Computed values

Formula & Space group & System & Method & Remark & Result \\
\hline
NaTl-type LiAl & - & r2SCAN structure & PBEsol & - & product ρλ of resistivity and mean free path (constant mean free path) 30.8 ×10⁻¹⁶ Ω m² \\
Li$_{2}$PdH$_{2}$ & I4/mmm & r2SCAN structure & PBEsol & - & product ρλ of resistivity and mean free path (constant mean free path, along a) 23.5 ×10⁻¹⁶ Ω m²; product ρλ of resistivity and mean free path (constant mean free path, along c) 331 ×10⁻¹⁶ Ω m²; product ρλ of resistivity and mean free path (constant mean free path, from the conductivity's mean over directions) 34.0 ×10⁻¹⁶ Ω m² \\
Ti$_{2}$PbC MAX phase & - & - & PBEsol & not checked against measurements & product ρλ of resistivity and mean free path (constant mean free path, along a) 9.77 ×10⁻¹⁶ Ω m²; product ρλ of resistivity and mean free path (constant mean free path, along c) 32.3 ×10⁻¹⁶ Ω m²; product ρλ of resistivity and mean free path (constant mean free path, averaged over directions) 12.7 ×10⁻¹⁶ Ω m² \\
LaAg$_{2}$ & Imma & r2SCAN structure, axes a < b < c & HSE06 & - & product ρλ of resistivity and mean free path (constant mean free path, along a) 13.2 ×10⁻¹⁶ Ω m²; product ρλ of resistivity and mean free path (constant mean free path, along b) 18.0 ×10⁻¹⁶ Ω m²; product ρλ of resistivity and mean free path (constant mean free path, along c) 15.7 ×10⁻¹⁶ Ω m²; product ρλ of resistivity and mean free path (constant mean free path, from the conductivity's mean over directions) 15.4 ×10⁻¹⁶ Ω m² \\
Rh$_{3}$P$_{2}$ & P-4m2 & r2SCAN structure & HSE06 & the lattice has imaginary phonons at 295 K in one or more functionals & product ρλ of resistivity and mean free path (constant mean free path, along a) 16.7 ×10⁻¹⁶ Ω m²; product ρλ of resistivity and mean free path (constant mean free path, along c) 14.6 ×10⁻¹⁶ Ω m²; product ρλ of resistivity and mean free path (constant mean free path, from the conductivity's mean over directions) 15.9 ×10⁻¹⁶ Ω m² \\
Zr$_{3}$O & P6$_{3}$22 & r2SCAN structure & HSE06 & - & product ρλ of resistivity and mean free path (constant mean free path, along a) 39.6 ×10⁻¹⁶ Ω m²; product ρλ of resistivity and mean free path (constant mean free path, along c) 12.2 ×10⁻¹⁶ Ω m²; product ρλ of resistivity and mean free path (constant mean free path, from the conductivity's mean over directions) 22.6 ×10⁻¹⁶ Ω m² \\
LaRh$_{3}$B$_{2}$ & P6/mmm & r2SCAN structure & r²SCAN+SOC & - & product ρλ of resistivity and mean free path (constant mean free path, along a) 22.0 ×10⁻¹⁶ Ω m²; product ρλ of resistivity and mean free path (constant mean free path, along c) 5.36 ×10⁻¹⁶ Ω m²; product ρλ of resistivity and mean free path (constant mean free path, from the conductivity's mean over directions) 10.8 ×10⁻¹⁶ Ω m² \\
YMg$_{4}$Cu & Cmmm & r2SCAN structure, axes c < a < b & HSE06 & - & product ρλ of resistivity and mean free path (constant mean free path, along a) 24.8 ×10⁻¹⁶ Ω m²; product ρλ of resistivity and mean free path (constant mean free path, along b) 27.8 ×10⁻¹⁶ Ω m²; product ρλ of resistivity and mean free path (constant mean free path, along c) 13.1 ×10⁻¹⁶ Ω m²; product ρλ of resistivity and mean free path (constant mean free path, from the conductivity's mean over directions) 19.7 ×10⁻¹⁶ Ω m² \\
cementite-type Pd$_{3}$P & - & r2SCAN structure, axes c < a < b & r²SCAN+SOC & - & product ρλ of resistivity and mean free path (constant mean free path, along a) 17.2 ×10⁻¹⁶ Ω m²; product ρλ of resistivity and mean free path (constant mean free path, along b) 20.2 ×10⁻¹⁶ Ω m²; product ρλ of resistivity and mean free path (constant mean free path, along c) 17.3 ×10⁻¹⁶ Ω m²; product ρλ of resistivity and mean free path (constant mean free path, from the conductivity's mean over directions) 18.1 ×10⁻¹⁶ Ω m² \\
MgZr$_{2}$ & R-3m & r2SCAN structure & HSE06 & - & product ρλ of resistivity and mean free path (constant mean free path, along a) 14.9 ×10⁻¹⁶ Ω m²; product ρλ of resistivity and mean free path (constant mean free path, along c) 122 ×10⁻¹⁶ Ω m²; product ρλ of resistivity and mean free path (constant mean free path, from the conductivity's mean over directions) 21.1 ×10⁻¹⁶ Ω m² \\
MoB & I41/amd & r2SCAN structure & r²SCAN & - & product ρλ of resistivity and mean free path (constant mean free path, along a) 9.22 ×10⁻¹⁶ Ω m²; product ρλ of resistivity and mean free path (constant mean free path, along c) 13.9 ×10⁻¹⁶ Ω m²; product ρλ of resistivity and mean free path (constant mean free path, from the conductivity's mean over directions) 10.4 ×10⁻¹⁶ Ω m² \\
CaPd$_{2}$Si$_{2}$ & I4/mmm & r2SCAN structure & PBEsol & - & product ρλ of resistivity and mean free path (constant mean free path, along a) 10.8 ×10⁻¹⁶ Ω m²; product ρλ of resistivity and mean free path (constant mean free path, along c) 11.8 ×10⁻¹⁶ Ω m²; product ρλ of resistivity and mean free path (constant mean free path, from the conductivity's mean over directions) 11.1 ×10⁻¹⁶ Ω m² \\
CaHgPb & P6$_{3}$/mmc & r2SCAN structure & r²SCAN+SOC & - & product ρλ of resistivity and mean free path (constant mean free path, along a) 25.3 ×10⁻¹⁶ Ω m²; product ρλ of resistivity and mean free path (constant mean free path, along c) 36.2 ×10⁻¹⁶ Ω m²; product ρλ of resistivity and mean free path (constant mean free path, from the conductivity's mean over directions) 28.2 ×10⁻¹⁶ Ω m² \\
Sr$_{2}$Au$_{6}$Zn$_{3}$ & R-3c & r2SCAN structure & LAK & - & product ρλ of resistivity and mean free path (constant mean free path, along a) 19.0 ×10⁻¹⁶ Ω m²; product ρλ of resistivity and mean free path (constant mean free path, along c) 17.6 ×10⁻¹⁶ Ω m²; product ρλ of resistivity and mean free path (constant mean free path, from the conductivity's mean over directions) 18.5 ×10⁻¹⁶ Ω m² \\
Cs$_{2}$AgAuCl$_{6}$ & Fm-3m & r2SCAN structure & r²SCAN & without dispersion, so weakly bound layers or chains may lie too far apart & product ρλ of resistivity and mean free path (constant mean free path) 37.8 ×10⁻¹⁶ Ω m² \\
OsSi & Pm-3m & r2SCAN structure & r²SCAN & - & product ρλ of resistivity and mean free path (constant mean free path) 16.1 ×10⁻¹⁶ Ω m² \\
Pd$_{5}$GaAs & P4/mmm & r2SCAN structure & r²SCAN & - & product ρλ of resistivity and mean free path (constant mean free path, along a) 41.1 ×10⁻¹⁶ Ω m²; product ρλ of resistivity and mean free path (constant mean free path, along c) 31.6 ×10⁻¹⁶ Ω m²; product ρλ of resistivity and mean free path (constant mean free path, from the conductivity's mean over directions) 37.3 ×10⁻¹⁶ Ω m² \\
ScAg$_{4}$ & I4/m & r2SCAN structure & LAK & - & product ρλ of resistivity and mean free path (constant mean free path, along a) 16.6 ×10⁻¹⁶ Ω m²; product ρλ of resistivity and mean free path (constant mean free path, along c) 15.7 ×10⁻¹⁶ Ω m²; product ρλ of resistivity and mean free path (constant mean free path, from the conductivity's mean over directions) 16.3 ×10⁻¹⁶ Ω m² \\
ZrP$_{2}$ & Pnma & r2SCAN structure, axes b < a < c & r²SCAN & - & product ρλ of resistivity and mean free path (constant mean free path, along a) 39.0 ×10⁻¹⁶ Ω m²; product ρλ of resistivity and mean free path (constant mean free path, along b) 50.2 ×10⁻¹⁶ Ω m²; product ρλ of resistivity and mean free path (constant mean free path, along c) 96.0 ×10⁻¹⁶ Ω m²; product ρλ of resistivity and mean free path (constant mean free path, from the conductivity's mean over directions) 53.6 ×10⁻¹⁶ Ω m² \\
B2 MgAg & Pm-3m & - & TASK & not checked against measurements & product ρλ of resistivity and mean free path (constant mean free path) 9.41 ×10⁻¹⁶ Ω m² \\
Pd5ZnP & P4/mmm & r2SCAN structure & r²SCAN+SOC & - & product ρλ of resistivity and mean free path (constant mean free path, along a) 17.7 ×10⁻¹⁶ Ω m²; product ρλ of resistivity and mean free path (constant mean free path, along c) 12.2 ×10⁻¹⁶ Ω m²; product ρλ of resistivity and mean free path (constant mean free path, from the conductivity's mean over directions) 15.4 ×10⁻¹⁶ Ω m² \\
ScNi$_{4}$Sn & F-43m & r2SCAN structure & HSE06 & - & product ρλ of resistivity and mean free path (constant mean free path) 14.5 ×10⁻¹⁶ Ω m² \\
Sc$_{4}$Ir$_{7}$Si$_{6}$ & Im-3m & r2SCAN structure & PBEsol & - & product ρλ of resistivity and mean free path (constant mean free path) 22.4 ×10⁻¹⁶ Ω m² \\
rutile TaO$_{2}$ & P4$_{2}$/mnm & r2SCAN structure & r²SCAN+SOC & the lattice has imaginary phonons at 295 K in one or more functionals & product ρλ of resistivity and mean free path (constant mean free path, along a) 23.9 ×10⁻¹⁶ Ω m²; product ρλ of resistivity and mean free path (constant mean free path, along c) 6.35 ×10⁻¹⁶ Ω m²; product ρλ of resistivity and mean free path (constant mean free path, from the conductivity's mean over directions) 12.4 ×10⁻¹⁶ Ω m² \\
Sc$_{3}$As$_{2}$ & Pnma & r2SCAN structure, axes b < a < c & HSE06 & - & product ρλ of resistivity and mean free path (constant mean free path, along a) 81.9 ×10⁻¹⁶ Ω m²; product ρλ of resistivity and mean free path (constant mean free path, along b) 16.7 ×10⁻¹⁶ Ω m²; product ρλ of resistivity and mean free path (constant mean free path, along c) 56.6 ×10⁻¹⁶ Ω m²; product ρλ of resistivity and mean free path (constant mean free path, from the conductivity's mean over directions) 33.4 ×10⁻¹⁶ Ω m² \\
Ti3AlC2 & P63/mmc & r2SCAN structure & LAK & - & product ρλ of resistivity and mean free path (constant mean free path, along a) 15.0 ×10⁻¹⁶ Ω m²; product ρλ of resistivity and mean free path (constant mean free path, along c) 67.1 ×10⁻¹⁶ Ω m²; product ρλ of resistivity and mean free path (constant mean free path, from the conductivity's mean over directions) 20.2 ×10⁻¹⁶ Ω m² \\
SrCa$_{2}$In$_{2}$Ge & Cmcm & r2SCAN structure, axes a < b < c & HSE06 & - & product ρλ of resistivity and mean free path (constant mean free path, along a) 14.5 ×10⁻¹⁶ Ω m²; product ρλ of resistivity and mean free path (constant mean free path, along b) 96.0 ×10⁻¹⁶ Ω m²; product ρλ of resistivity and mean free path (constant mean free path, along c) 117 ×10⁻¹⁶ Ω m²; product ρλ of resistivity and mean free path (constant mean free path, from the conductivity's mean over directions) 34.0 ×10⁻¹⁶ Ω m² \\
LaIrGe & I41md & r2SCAN structure & HSE06 & - & product ρλ of resistivity and mean free path (constant mean free path, along a) 32.0 ×10⁻¹⁶ Ω m²; product ρλ of resistivity and mean free path (constant mean free path, along c) 46.5 ×10⁻¹⁶ Ω m²; product ρλ of resistivity and mean free path (constant mean free path, from the conductivity's mean over directions) 35.7 ×10⁻¹⁶ Ω m² \\
Lu$_{3}$Ir$_{3}$Ga$_{8}$ & Immm & r2SCAN structure, axes a < b < c & LAK & - & product ρλ of resistivity and mean free path (constant mean free path, along a) 16.3 ×10⁻¹⁶ Ω m²; product ρλ of resistivity and mean free path (constant mean free path, along b) 20.0 ×10⁻¹⁶ Ω m²; product ρλ of resistivity and mean free path (constant mean free path, along c) 33.6 ×10⁻¹⁶ Ω m²; product ρλ of resistivity and mean free path (constant mean free path, from the conductivity's mean over directions) 21.3 ×10⁻¹⁶ Ω m² \\
ScOs3B4 & Cmcm & r2SCAN structure, axes a < c < b & HSE06 & - & product ρλ of resistivity and mean free path (constant mean free path, along a) 23.3 ×10⁻¹⁶ Ω m²; product ρλ of resistivity and mean free path (constant mean free path, along b) 599 ×10⁻¹⁶ Ω m²; product ρλ of resistivity and mean free path (constant mean free path, along c) 20.1 ×10⁻¹⁶ Ω m²; product ρλ of resistivity and mean free path (constant mean free path, from the conductivity's mean over directions) 31.8 ×10⁻¹⁶ Ω m² \\
HfVP & Pnma & r2SCAN structure, axes b < a < c & HSE06 & - & product ρλ of resistivity and mean free path (constant mean free path, along a) 24.2 ×10⁻¹⁶ Ω m²; product ρλ of resistivity and mean free path (constant mean free path, along b) 31.3 ×10⁻¹⁶ Ω m²; product ρλ of resistivity and mean free path (constant mean free path, along c) 23.5 ×10⁻¹⁶ Ω m²; product ρλ of resistivity and mean free path (constant mean free path, from the conductivity's mean over directions) 25.9 ×10⁻¹⁶ Ω m² \\
LaIr$_{2}$B$_{2}$C & I4/mmm & r2SCAN structure & r²SCAN+SOC & - & product ρλ of resistivity and mean free path (constant mean free path, along a) 11.6 ×10⁻¹⁶ Ω m²; product ρλ of resistivity and mean free path (constant mean free path, along c) 20.3 ×10⁻¹⁶ Ω m²; product ρλ of resistivity and mean free path (constant mean free path, from the conductivity's mean over directions) 13.5 ×10⁻¹⁶ Ω m² \\